Al5 Pd1 Y1 (P4/mmm), +1% uniaxial deformation along [100] / rVV10 / density of states within about 0.2 eV of the Fermi energy 0.317 states/eV per atom / strain energy 0.831 meV atom⁻¹ / longitudinal stress in uniaxial tension (+) or compression (−) 1.503 GPa
Rh (Cmcm) / r2SCAN meta-GGA / density of states within about 0.2 eV of the Fermi energy 1.629 states/eV per atom / energy relative to the face-centred cubic (fcc) structure 105.2 meV atom⁻¹